{"formula": "Y2ScAlO6", "sg": "P21/c", "xc": "HSE12", "calculated smallest valence-to-conduction band gap at the same k-point [eV]": 7.058}
{"formula": "orthorhombic Ge6 Mo1 Nb2 (0 0 1)", "sg": "C222", "case": "20.1 Å thick layer", "xc": "OFR2", "remark": "doubtful: it includes the strain energy of another functional's geometry", "surface energy σ [J/m2]": 1.70}
{"formula": "tetragonal Al4 Co1 Ni2 Pt1", "sg": "I4/mmm", "case": "Al-site Sn (Sn_{Al}), sublattice concentration 1/16", "xc": "HISS", "electronic DOS in a window of about ±0.4 eV centered on the Fermi energy [states/eV per atom]": 0.152, "DOS spin polarization near EF [%]": 20.89, "total spin magnetic moment of the cell [μB]": 8.628, "largest local spin magnetic moment μ_spin [μB]": 1.692}
{"formula": "monoclinic Ge1 La1 O5 Sc1", "sg": "C2/c", "case": "La-site Ba (Ba_{La}), sublattice concentration 1/4", "xc": "hybrid DFT (HSE06)", "calculated widest band gap in the vicinity of the Fermi level [eV]": 3.174, "calculated E_LUMO − E_HOMO [eV]": 2.471, "total spin magnetic moment of the cell [μB]": 1, "largest local spin magnetic moment μ_spin [μB]": 0.823}
{"formula": "tetragonal Al1 Cu1 V1", "sg": "I4mm", "case": "neutral vanadium vacancy (Vac_{V}), 27 atoms per supercell", "xc": "DFT (r2SCAN)", "electronic DOS in a window of about ±0.4 eV centered on the Fermi energy [states/eV per atom]": 0.466}
{"formula": "tetragonal ordered Sc3In0.5Ga0.5", "sg": "P4/mmm", "case": "Ga-site Li (Li_{Ga}), sublattice concentration 1/4", "xc": "hybrid DFT (HSE06)", "remark": "doubtful: it includes the strain energy of another functional's geometry", "ΔE_sub [eV]": 2.15}
{"formula": "monoclinic Cs1 I2", "sg": "C2/m", "xc": "DFT (PBEsol)", "G_VRH [GPa]": 2.98, "VRH Young's modulus [GPa]": 7.96, "VRH Poisson's ratio": 0.337, "longitudinal wave speed cL in a polycrystal [km/s]": 1.747, "polycrystalline shear wave velocity [km/s]": 0.867, "elastic Debye temperature θD [K]": 76.61}
{"formula": "tetragonal Ag1 Sr4 (0 0 1)", "sg": "I4/m", "case": "4.0 Å thick layer", "xc": "DFT (r2SCAN)", "work function φ [eV]": 2.66}